{"formula": "Si(110), with one H on each top Si atom", "case": "reaction Si-H* + MoO2Cl2 → Si-MoO2Cl* + HCl (ligand exchange on a hydrogen-ended surface), 1.25 nm² cell", "xc": "transition-state theory on r2SCAN+rVV10", "remark": "not checked against measurements", "log10 of the rate of crossing the barrier in s⁻¹ (from the gas at 1 Torr, per free site, 100 °C)": -19.0, "log10 of the rate of crossing the barrier in s⁻¹ (from the gas at 1 Torr, per free site, 200 °C)": -14.7, "log10 of the rate of crossing the barrier in s⁻¹ (from the gas at 1 Torr, per free site, 300 °C)": -12.0, "log10 of the rate of crossing the barrier in s⁻¹ (from the gas at 1 Torr, per free site, 400 °C)": -10.0, "log10 of the rate constant of crossing the barrier in s⁻¹ (from the adsorbed state, 100 °C)": -11.2, "log10 of the rate constant of crossing the barrier in s⁻¹ (from the adsorbed state, 200 °C)": -6.2}
{"formula": "α-cristobalite SiO2(101) with 4.9 F per nm²", "case": "etch step (*O)3SiF + F(g) → (*O)2SiF2 + *O• (F• breaking the Si-O back bond, from the Si side), 1.63 nm² cell", "xc": "transition-state theory on HSE06-D3(BJ)//r2SCAN+rVV10", "remark": "this method missed its lab check on barriers; a barrierless path may exist; semilocal DFT tends to lower or remove radicals' barriers", "log10 of the rate of crossing the barrier in s⁻¹ (from the gas at 1 Torr, per free site, 25 °C)": 3.6, "log10 of the rate of crossing the barrier in s⁻¹ (from the gas at 1 Torr, per free site, 250 °C)": 3.7, "log10 of the rate of crossing the barrier in s⁻¹ (from the gas at 1 Torr, per free site, 600 °C)": 3.9, "log10 of the rate constant of crossing the barrier in s⁻¹ (from the adsorbed state, 25 °C)": 10.0}